[PBE] Hg2CdS3 (11-20) surface (space group P3m1), 8.5 Å thin film: VBM depth below vacuum = 5.74 eV
[PBEsol] YInAlGaO6 (space group R3), Mg substituting for In, 1 in 4: total spin magnetic moment of the cell = 0.998 Bohr magnetons, maximum atom-resolved spin moment = 0.061 Bohr magnetons
[revPBE] iron (Fe) (space group Fm-3m), (110) face, 6.0 Å thin film (remark: doubtful: it includes the strain energy of another functional's geometry): surface energy = 2.99 J m-2; vs measured: Fe (phase not stated): mean surface energy 2.08 J/m² (at melting point)
[PBE+D3] Ba4SrCdO6 (space group Pmmm): me* = 0.44 m_e
[r²SCAN] chalcopyrite zinc tin antimonide: volume = 31.6 Å^3/atom
[PBEsol] Fe2Cr (10-10) surface (space group P-3m1), 6.9 Å thin film: net magnetic moment μ = 1.32 Bohr magnetons per atom
[PBE] PtTiSi2 (space group Pmn2_1): unit cell dimension a = 3.566 Å, b-axis lattice constant = 5.519 Å, cell parameter along the c axis = 6.310 Å
[LDA] ordered Zn0.5Cd0.5Te (space group P-4m2), boron-on-zinc substitution, on 1 of 8 sublattice sites: ΔE_sub = 3.44 eV
[PBE] Al2CaSrO6 (space group P4/mmm), V_O^{×} (site 2 of 2), cell size N_atoms = 30: average outward breathing displacement of the defect's nearest neighbours = 0.176 Å, maximum atomic displacement in the host lattice = 0.209 Å
[SevenNet-l3i5+D3(BJ) (machine-learned potential)] barium metatantalate (BaTa2O6) (space group Pbam): volume = 14.0 Å^3/atom
[MACE-MPA-0+D3(BJ) (machine-learned potential)] ZnMgO2 (space group P3m1), V_O^{×} (next to 1 Mg and 3 Zn), 36-atom host supercell, chemical potentials taken from the elemental phases: formation enthalpy = 4.80 eV
[PBEsol] Cu2SrSb2 (space group P4/nmm): volume = 21.7 Å^3/atom